First-principles data

PBE predicts that the sodium zinc germanide Na2ZnGe (space group #63) (shear strain of +3.6% between the [010] and [100] directions) has an E_strained − E_unstrained of 1.001 meV atom⁻¹ and a shearing stress (τ) of 0.346 GPa.